First-principles data

When rhombohedral LaRbSe2 (R-3m) is calculated with HSE06, the calculated Eg^dir is 3.420 eV and the hole effective mass (harmonic mean over directions) is 0.587 m_e.